DFT results

TaBSi2 in P3m1, trigonal was studied in HSE, where its theoretical band gap equals 0.00 eV. ScB7P8 in Pmm2 was studied in SCAN, where its theoretical band gap equals 0.00 eV.